Computed values

When a neutral Al-on-Zr antisite (15-fold site) in Zr3AlS in Cmcm (30-atom cell, from the pure elements) is calculated with HSE (remark: doubtful: it includes the strain energy of another functional's geometry), the defect formation energy is 1.92 eV.
When a neutral Ga-site vacancy (4-fold site) in SnGa₃Cu₄Sr₂ in P4̄m2 (30-atom supercell, elemental reference states) is calculated with SOGGA (remark: doubtful: it includes the strain energy of another functional's geometry), the defect formation energy is 1.41 eV.
We ran TPSS on a neutral Bi-site vacancy (5-fold site) in Ba₂GeBi₅ in I4mm (32-atom supercell, elemental reference states) (remark: doubtful: it includes the strain energy of another functional's geometry) and found that its defect formation energy is 0.89 eV.
We ran DFT-LDA on a neutral Sc vacancy (6-fold site) in Sc5CuS8 in F-43m (28-atom cell, from the pure elements) (remark: doubtful: it includes the strain energy of another functional's geometry) and found that its defect formation energy is 8.34 eV.
When a neutral B interstitial in Cu9Zn2Ge in P4/mmm (48-atom cell, from the pure elements) is calculated with GGA-PBEsol, the defect formation energy is 2.19 eV.
We ran SevenNet-0 (machine-learned potential) on a neutral Pd-on-Yb antisite in PdYb in Pm3̄m (Pd-rich environment, 32 atoms per supercell) and found that its defect formation energy is -0.95 eV.
When a neutral Se-site vacancy (3-fold site) in Ti₂Se₃ in P2₁/m (Se-rich environment, 30 atoms per supercell) is calculated with r²SCAN, the defect formation energy is 3.41 eV.
We ran HSE on a neutral La-site vacancy in InZn₃Pd₄La₂ in P4̄m2 (30-atom supercell, elemental reference states) (remark: doubtful: it includes the strain energy of another functional's geometry) and found that its defect formation energy is 3.59 eV.
We ran MACE-MPA-0 (machine-learned potential) on a neutral Mo-on-W antisite (site 2 of 2) in MoW₃Si₈ in P4/mmm (48-atom supercell, elemental reference states) and found that its defect formation energy is -0.42 eV.
When a neutral native Bi interstitial in Bi₃Ga₃Sc₁₀ in P6̄2m (32-atom supercell, elemental reference states) is calculated with PET-OMAD-S (machine-learned potential), the defect formation energy is -0.69 eV.
When a neutral native Ca interstitial in Au₄Ca₃Sr in P4/mmm (32-atom supercell, elemental reference states) is calculated with r²SCAN, the defect formation energy is 2.62 eV.
When neutral H in an interstitial position in Cu₃Na₂KP₂ in R3̄m (32-atom supercell, elemental reference states) is calculated with HSE (remark: doubtful: it includes the strain energy of another functional's geometry), the defect formation energy is 1.15 eV.